{"compound": "tetragonal Ba2ZrTiO6 (barium zirconium titanium oxide)", "space_group": "P4/mmm", "method": "revTPSS", "calculated smallest valence-to-conduction band gap at the same k-point [eV]": 2.075}
{"compound": "K2NaYF6 double perovskite", "method": "revPBE", "remark": "doubtful", "mh* (harmonic average over directions) [m_0]": 4.928}